At the PBE0-D3(BJ)//ωB97X-D3(BJ) level, the electron-induced loss of a singly charged oxygen cation from gas-phase HONO leaving neutral N(OH) and 2 free electrons (parent molecule: nitrous acid) shows a reaction threshold energy from thermochemistry at 0 K of 19.17 eV.
According to PBE0-D3(BJ) on r2SCAN+rVV10 geometries, the reaction Si-N + HF → Si-F + H-N of one molecule with one Si-N bond in silicon-rich hydrogenated amorphous silicon nitride (SiN:H) with 13% H (modelled as Si52N56H16) (at one 1.75 Å bond picked as typical, with the attacked Si bonded to 1 H and 3 N, and the leaving N to 3 Si at angles of 108° and 125° to the bond) (remark: not checked against measurements; the glass is a bond-switching model) has an E(pre-reaction complex) − E(empty glass) − E(free molecule) of -0.46 eV.
According to r2SCAN-D4//ωB97X-D3(BJ), the gas-phase dissociative ionization e⁻ + CF3OCF=CF2 → CF3O⁺ (much stretched) + C2F3 + 2 e⁻ (parent molecule: perfluoro(methyl vinyl ether)) (remark: DFT may falsely share the charge between the ion's pieces) has a reaction threshold energy from thermochemistry at 0 K of 17.21 eV.
According to r2SCAN on r2SCAN+rVV10 geometries, a surface O atom (bonded to N of the adsorbate; 2.7 Å above the adsorbate-free surface's top heavy atom) beside reacted NF3 (split into NO (with O from the slab, with no bond to the surface) and 3 × F (on Zr)) on bare monoclinic ZrO2(-111) (coverage 0.75 per nm²) (remark: other products may be lower) has a ground-state q_Bader(O) of -0.59 e.
At the HSE06 ΔSCF on r2SCAN+rVV10 geometries level, an S atom (in O2S; bonded to 2 O, and to Si of the surface) of reacted SO2 (inserted into a surface Si-Si bond) on Si(100)-(2×1):Cl with Cl–Si–Si–Cl dimers (adsorbate coverage of 0.85 per nm²) (remark: its lab check passed, but had no case like this; other products may be lower; less sure, as electrons probably drifted into a level that the hole pulls down) shows an E_B(S 2p3/2) (adsorbate-free surface E_vac = 0, calibrated to one experimental line) of 171.11 eV.
According to B2GP-PLYP-D3(BJ)//ωB97X-D3(BJ), the gas-phase dissociation Rh(Me-amd)(C2H4) → Rh(Me-amd) + C2H4 (Me-amd: N,N'-dimethylacetamidinato) (remark: not checked against measurements; a ground state's spin is unsure; spin-contaminated) has a bond dissociation energy (BDE) at 0 K of 2.25 eV.
According to r²SCAN, Be on Al's site in Al (space group Fm-3m) (remark: the same calculation in PBEsol missed its lab check) has a V_rel of -6.6 Å3, a strain derivative of the formation energy under tensile biaxial strain in the (111) plane of 45 meV/% and a ∂E_form/∂ε for [100] uniaxial loading with free lateral relaxation, tensile strain positive of 13 meV/%.
According to HSE06 on r2SCAN geometries, a Ga atom (neighbours O at 1.82, 1.83 and 1.91 Å; H at 1.60 Å; nearest metal Zn at 2.97 Å; 1.6 Å from the defect) at interstitial H (charge -1; as H on metal; nearest metals Ga at 1.6 Å, Zn at 2.0 Å, Zn at 2.1 Å, Zn at 3.2 Å and Zn at 3.3 Å) in amorphous In-Ga-Zn-O (In:Ga:Zn = 1:3:6) (remark: such values missed their lab check; a learned potential made the glass; usually not the lowest form at this charge) has a ⁷¹Ga quadrupole coupling C_Q (eQV_zz/h) of 17.0 MHz and an EFG asymmetry parameter η of 0.64.
According to scalar-relativistic Hartree-Fock, the Y–Au pair (neutral atoms, isolated) (unrestricted formalism, lowest electronic state obtained) (remark: unlike r2SCAN's) has a net number of unpaired electrons at 0.4 Å of 4, a net number of unpaired electrons at 0.7 Å of 4 and a net number of unpaired electrons at 1.8 Å of 2.
According to harmonic transition-state theory on r2SCAN+rVV10//rev-vdW-DF2, the surface reaction Al(CH₃)₂(ads) + MoOF₄(ads) → Al(CH₃)₂F(ads) + MoOF₃(ads) on Mo(110) (remark: the same calculation in rev-vdW-DF2 missed its lab check on barriers; a pose with a barely broken bond is lower; only an estimate, as no saddle converged) has a 300 °C reverse rate constant per site at unit coverages, log10(k/s⁻¹) of 4.1.
At the r²SCAN level, Te-substituted GaAs (F-43m, 3.12% Te occupancy on the As site, 6.9×10²⁰ cm⁻³) (neutral dopants on a regular lattice, r2SCAN cell of the dopant-free crystal, SOC off) (remark: not checked against measurements) shows an impurity potential seen by electrons 0.42 eV from E_C at a crystal momentum transfer of 0.96 Å⁻¹ (rms matrix element × V_cell) of 31 eV Å³.
According to HSE06 on r2SCAN+rVV10 geometries, Pb-doped Pbcn HfO₂ (6.25 cat.% Pb) with compensating O vacancies on 3.12% of O sites (fully relaxed, single Hf₃₀Pb₂O₆₂ SQS) (remark: not checked against measurements) has a relative energy with respect to the ferroelectric Pca2_1 phase of 16.7 meV per formula unit.
According to r2SCAN+rVV10, the reaction Si-O + NH3 → Si-NH2 + H-O of one molecule with one Si-O bond in amorphous-phase Si₄O₅N₂ (at the TS for a typical Si–O bond with length 1.61 Å and Si–O–Si angle 149°, attacked Si having 3 O and 1 N neighbors, leaving O having 2 Si) (remark: a learned potential made the glass) has an attacked-Si Bader charge of 3.19 e, a QTAIM charge of the leaving O atom of -1.50 e, a Bader effective charge of the N atom originating from the molecule of -1.57 e and a Bader charge q(H) of the transferred atom of 0.66 e.
According to r2SCAN+rVV10, the reaction Si-O + HBr → Si-Br + H-O of one molecule with one Si-O bond in amorphous-phase Si₂N₂O (at the TS for a typical Si–O bond with length 1.6 Å and Si–O–Si angle 145°, attacked Si having 3 O and 1 N neighbors, leaving O having 2 Si) (remark: a learned potential made the glass; other bonds change too; the attacked bond doesn't fully break) has an attacked-Si Bader charge of 3.21 e, a QTAIM charge of the leaving O atom of -1.50 e, a Bader effective charge of the Br atom originating from the molecule of -0.69 e and a Bader charge q(H) of the transferred atom of 0.61 e.
According to rev-vdW-DF2, Co(iPr-dad)2 adsorbed on Si-terminated CoSi2(111) (iPr-dad: 1,4-diisopropyl-1,4-diazabutadiene) has a largest C-C bond length inside the adsorbate of 1.53 Å, a longest cobalt-nitrogen bond length in the adsorbate of 1.90 Å and a longest carbon-nitrogen bond length in the adsorbate of 1.48 Å.
At the HSE06 (relaxed in HSE06) level, one added water molecule (whole or as two hydroxyls) in amorphous In-Ga oxide (In:Ga = 1:2) (at a site beside a void where it rests at charge 0 as two hydroxyls, with O bonded to In at 2.20 Å, In at 2.42 Å, In at 2.51 Å, and O bonded to Ga at 1.94 Å, Ga at 2.00 Å) (remark: a learned potential made the glass; not checked against measurements, and a related check on crystals missed; one site in one model) shows an energy difference ΔE (two hydroxyls minus intact molecule) of -0.23 eV.
According to ωB97X-D3(BJ), gaseous ZrMe3⁻ (singlet, anion of: trimethylzirconium) has a Hirshfeld charge on Zr of 0.12 e and a sum of Hirshfeld atomic charges within each CH3 ligand of -0.37 e.
According to r2SCAN+rVV10, Mo(NtBu)2(NMe2)2 adsorbed on Ru(0001), with a full layer of H in fcc hollows (0.63 intact molecules per nm²) (remark: at best metastable, as a reacted form is lower in r2SCAN+rVV10) has an E_def(surface) of 0.01 eV, an adsorbate distortion energy of 0.27 eV, an interaction energy between the deformed adsorbate and the deformed surface of -1.39 eV and a nonlocal dispersion contribution to the adsorption energy of -1.02 eV.
According to r2SCAN+rVV10, the reaction BuPO3H2 → O2P(OH)Bu* + H* (by O-H scission; BuPO3H2 = butylphosphonic acid) on clean W(110) (1.13 nm² of surface per supercell) (remark: this method missed its lab check on barriers) has a ΔE‡ (from the adsorbed state) of 0.06 eV and an E_TS relative to the separated reactants of -1.95 eV.
According to rev-vdW-DF2, F substituted for one Ta atom 3.7 Å beneath the N-terminated (101̄1) surface of ε-TaN (F displaced from the lattice site after relaxation) (remark: metastable, as a structure with a displaced host atom lies lower) has a vertical position of F above the clean surface's outermost atoms of -4.44 Å, an off-site relaxation distance of fluorine of 1.82 Å, a shortest F–Ta distance of 2.07 Å, a shortest F–N distance of 2.34 Å, a net charge on fluorine (Bader partitioning) of -0.71 e and a largest host-lattice atomic displacement u_max of 0.26 Å.
According to ωB97M-V with measured sublimation enthalpies and rev-vdW-DF2's formation energy of the solid, the reaction Mo(N(CH3)2)4(g) + 2/3 Si3H8(g) → MoSi2(s) + 4 CH3NCH2(g) + 14/3 H2(g) (remark: this method missed its lab check) has a reaction enthalpy ΔH at T = 298 K of -0.05 eV.
According to HSE, Y₃ReB₇ (space group Cmcm) (DFT-r2SCAN optimised structure, a_0 < c_0 < b_0) has a ρ₀λ product along a (constant mean free path approximation) of 23.3 ×10⁻¹⁶ Ω m², a ρ₀λ product along b (constant mean free path approximation) of 80.2 ×10⁻¹⁶ Ω m², a (ρ₀λ)_c, constant mean free path of 63.0 ×10⁻¹⁶ Ω m² and a ρ_0λ from the directionally averaged conductivity in the constant-mean-free-path approximation of 42.1 ×10⁻¹⁶ Ω m².
At the r²SCAN level, SiO₂ (space group P3₁21) (trigonal α-quartz lattice, (101̄1)[1̄21̄0] shear loading, other strains unconstrained) (remark: the indices depend on the axes' setting, which may be turned 180° about c from the usual one) shows a ΔV/V_0 at shear strain γ = 1.4% of -0.1 %, a ΔV/V_0 at shear strain γ = 3.5% of -0.3 %, a ΔV/V_0 at shear strain γ = 7% of -1.2 %, a ΔV/V_0 at shear strain γ = 10.5% of -2.4 %, a ΔV/V_0 at shear strain γ = 14% of -3.8 % and a ΔV/V_0 at shear strain γ = 17.5% of -5.3 %.
At the r2SCAN+rVV10 on rescaled r2SCAN geometries level, interstitial B in TiAl (space group P4/mmm) (in 1 bar B₂H₆ + 1 bar H₂, provided no compound precipitates) (remark: not checked against measurements; run without spin, though r2SCAN would give the crystal moments; beyond the dilute limit, so only a formal value) shows a common logarithm of the equilibrium B-to-host atom ratio in solid solution at 100 °C of 5.7, a common logarithm of the equilibrium B-to-host atom ratio in solid solution at 400 °C of 5.2 and a common logarithm of the equilibrium B-to-host atom ratio in solid solution at 800 °C of 5.2.